DFT results

formula & space group & functional & formation energy [eV per atom] \\
\hline
Hf2PdSb3 & P-4m2 & DFT-r2SCAN & -0.54 \\
Be9Al2As8 & P-4 & DFT-r2SCAN & -0.24 \\
LaBe2H7 & P41212 & DFT-r2SCAN & -0.22 \\
HoReB2 & Pnma & DFT-PBE & -0.55 \\